Computed values

r²SCAN+rVV10 run on cubic NiAl (110) on β-TeO3 (12-32) (remark: this method failed a lab check: work of separation) finished: work of separation = 4.91 J/m²
r²SCAN+rVV10 with HSE06 band edges run on rock-salt NaI (110) grown on hexagonal MoSe2 (0001) finished: valence offset (film less substrate) = -0.594 eV, conduction offset (film less substrate) = 2.47 eV
r²SCAN+rVV10 run on rock-salt NdN (100) on cubic AlAs (100) finished: work of separation = 1.50 J/m², shortest distance across = 1.86 Å, interface dipole = -2.45 eV
r2SCAN meta-GGA run on ZrNbGe (space group I4/mmm) finished: density = 7.63 g/cm³, energy above competing phases = -62 meV/atom, cohesive energy = 6.11 eV/atom, states at Fermi level = 0.45 per eV per atom
r²SCAN+rVV10 run on cubic TiN (100) on cubic TiNiSn (110), fit 2 finished: shortest distance across = 2.10 Å, interface dipole = -1.59 eV
r²SCAN+rVV10 with HSE06 band edges run on RuO2 (110) contact to single-layer SnSe (remark: the sheet didn't stay whole; this method failed a lab check: a barrier's change between two contacts, against spectra) finished: electron barrier = 1.17 eV, hole barrier = 0.374 eV
r²SCAN+rVV10 run on hcp Er (0001) on cubic TiN (100) finished: work of separation = 2.52 J/m², shortest distance across = 2.34 Å, contact potential = 0.613 eV
r²SCAN+rVV10 run on rhombohedral Bi (0001) on cubic SiC2N4 (111) finished: shortest distance across = 2.38 Å
r²SCAN+rVV10 with HSE06 band edges run on Fm-3m CaS(100) on P4/nmm BaHfN2(001) finished: valence offset (film less substrate) = -0.701 eV, conduction offset (film less substrate) = 0.553 eV
r²SCAN+rVV10 run on tetragonal BiOI (001) on tetragonal BiOCl (001) finished: work of separation = 0.322 J/m², shortest distance across = 3.86 Å, interface dipole = -0.317 eV
r²SCAN+rVV10 with HSE06 band edges run on monoclinic Y2SiO5 (20-1) grown on tetragonal CdZnTe2 (100) [zincblende (110)] finished: valence offset (film less substrate) = -2.88 eV, conduction offset (film less substrate) = 2.16 eV
r²SCAN+rVV10 run on trigonal BaMg2Sb2 (0001) on orthorhombic Si2CN4 (100) finished: work of separation = 1.04 J/m², shortest distance across = 1.97 Å, interface dipole = -1.12 eV
r2SCAN meta-GGA run on amorphous HfO2 covered by Hf3Ca (remark: a learned potential made the glass; this method failed a lab check: effective work function on HfO₂) finished: effective work function = 3.29 eV
r²SCAN+rVV10 with HSE06 band edges run on cubic SrN2O6 (100) grown on cubic NaCl (100) finished: valence offset (film less substrate) = -2.05 eV, conduction offset (film less substrate) = -2.96 eV
HSE06+SOC run on In0.875Ga0.125As/In0.8125Al0.1875As0.875Sb0.125 on In0.875Al0.125As(001) finished: electron barrier from the first layer into the second = 0.233 eV, hole barrier from the first layer into the second = -0.0531 eV, theoretical first layer's gap = 0.338 eV, theoretical second layer's gap = 0.518 eV
r²SCAN+rVV10 with HSE06 band edges run on TiSi2-type RuAl2 (111) grown on monoclinic As2Te3 (001), fit 2 finished: valence offset (film less substrate) = 0.982 eV, conduction offset (film less substrate) = 0.911 eV